A surface Hf atom (bonded to 6 O, and to F of the adsorbate; 3.2 Å below the adsorbate-free surface's top heavy atom; one of 2 alike) beside intact adsorbed HfF4 on a-HfO₂ (6.7 OH/nm²) (coverage 0.84 × 10¹⁴ cm⁻²) was studied in r²SCAN on r²SCAN+rVV10 geometries (remark: one small patch, and a learned potential made the glass), where its Bader charge of Hf (ground state) equals 2.65 e and its Bader charge of Hf (with the core hole, counting its charge) equals 2.80 e.